crystal; system; method; remark; In 1s XPS binding energy shift (initial-state approximation) referenced to the mean of all In sites in the defect-free film [eV]; initial-state In 1s core-level binding energy shift relative to the same atom in the defect-free structure [eV]
InGaZnO₄ (amorphous, low density, 4.75 g/cm³); "In atom (neighbours O at 2.13, 2.14, 2.17 and 2.33 Å; H at 1.74 Å; nearest metal Zn at 2.87 Å; 1.74 Å from the defect) at interstitial H (charge -1; as H on metal; nearest metals In at 1.7 Å, In at 3.0 Å, Ga at 3.2 Å, In at 3.3 Å and Zn at 3.6 Å)"; r²SCAN; "not checked against measurements; a learned potential made the glass; usually not the lowest form at this charge; without the cell's charged background, about 0.2 eV higher per unit of positive charge; with the core hole its sign may differ"; -0.26; -0.58